Crystal; Symmetry; Case; Theory; WF [eV]
Ti3Re2In2; No. 139; (001) facet; r2SCAN meta-GGA; 3.72
Nb9Mo2C9; No. 2; (130) facet; r2SCAN meta-GGA; 3.73
CoNi; No. 51; (001) facet; r2SCAN meta-GGA; 4.82
Ba4Pt2Bi; No. 122; (100) facet; r2SCAN+rVV10; 1.98
Hf2Cu2Ga3; No. 63; (061) facet; r2SCAN meta-GGA; 4.29
Nb4WSiB2; No. 140; (001) facet; r2SCAN meta-GGA; 4.48
HfTiCu; No. 194; (21-30) facet; r2SCAN meta-GGA; 3.85
C54 titanium digermanide; -; (311) facet; DFT-LDA; 4.47
Cu3NiO6; No. 65; (021) facet; r2SCAN meta-GGA; 6.36
Ti3Cu4Sn4; No. 111; (101) facet; r2SCAN meta-GGA; 4.28
YPd; No. 62; (210) facet; r2SCAN meta-GGA; 3.33
NiIr; No. 62; (011) facet; r2SCAN meta-GGA; 4.71
Fe5Co2Al; No. 51; (001) facet; r2SCAN meta-GGA; 3.89
La2Tm3Ru2; No. 2; (2-10) facet; r2SCAN meta-GGA; 2.91
Sr2Pt; No. 62; (101) facet; r2SCAN meta-GGA; 2.67
Pt3B; No. 182; (10-11) facet; RPBE; 5.19